Simulation summary

CsKRuI6 (cesium potassium ruthenium iodide) (space group R-3m) (m/n superlattice, m = 2, n = 2) was studied in PBEsol+DMFT, where its largest lasting moment of a d shell in the paramagnet equals 1.761 μB and its largest instantaneous moment of a d shell equals 2.142 μB.
Co4LiGaGe2 (cobalt lithium gallium germanide) (space group P4/mmm) (m/n superlattice, m = 1, n = 1) was studied in PBEsol+DMFT, where its largest lasting moment of a d shell in the paramagnet equals 0.194 μB, its largest instantaneous moment of a d shell equals 1.362 μB and its mass enhancement of the quasiparticles equals 1.479.
Mn2Co2SiGe (space group P-6m2) (m/n superlattice, m = 1, n = 1) was studied in PBEsol+DMFT, where its largest lasting moment of a d shell in the paramagnet equals 2.545 μB and its largest instantaneous moment of a d shell equals 2.950 μB.
LaCoIn2Bi intermetallic (space group P4/mmm) was studied in PBEsol+DMFT, where its largest lasting moment of a d shell in the paramagnet equals 0.168 μB, its largest instantaneous moment of a d shell equals 1.333 μB and its mass enhancement of the quasiparticles equals 1.143.
Within PBEsol+DMFT, NiMoAs2 (nickel molybdenum arsenide) (space group P6_3/mmc) is found to have a largest lasting moment of a d shell in the paramagnet of 0.083 μB, a largest instantaneous moment of a d shell of 1.761 μB and a mass enhancement of the quasiparticles of 1.164.
Within PBEsol+DMFT, LaSmMn2Ga2 intermetallic (space group P4mm) (m/n superlattice, m = 1, n = 1) is found to have a largest lasting moment of a d shell in the paramagnet of 3.007 μB and a largest instantaneous moment of a d shell of 3.310 μB.
MgMnSe2 (magnesium manganese selenide) (space group P4/mmm) (m/n superlattice, m = 1, n = 1) was studied in PBEsol+DMFT (remark: not the ground state), where its largest lasting moment of a d shell in the paramagnet equals 4.810 μB and its largest instantaneous moment of a d shell equals 4.829 μB.
Within PBEsol+DMFT, TiPt2S6 (titanium platinum sulfide) (space group R-3) is found to have a largest lasting moment of a d shell in the paramagnet of 0.000 μB and a largest instantaneous moment of a d shell of 1.405 μB.
Mo2SiP (space group Pmc2_1) (m/n superlattice, m = 1, n = 1) was studied in PBEsol+DMFT, where its largest lasting moment of a d shell in the paramagnet equals 0.138 μB, its largest instantaneous moment of a d shell equals 1.755 μB and its mass enhancement of the quasiparticles equals 1.135.
Within PBEsol+DMFT, Ni4SnBiSb2 (nickel tin bismuth antimonide) (space group Pmm2) (m/n superlattice, m = 1, n = 1) is found to have a largest lasting moment of a d shell in the paramagnet of 0.058 μB, a largest instantaneous moment of a d shell of 0.969 μB and a mass enhancement of the quasiparticles of 1.242.
Within PBEsol+DMFT, NbTe2 (space group P-6m2) is found to have a largest lasting moment of a d shell in the paramagnet of 0.303 μB, a largest instantaneous moment of a d shell of 1.762 μB and a mass enhancement of the quasiparticles of 1.189.
Within PBEsol+DMFT, Ta2Co (space group I4/mcm) is found to have a largest lasting moment of a d shell in the paramagnet of 0.072 μB, a largest instantaneous moment of a d shell of 1.435 μB and a mass enhancement of the quasiparticles of 1.075.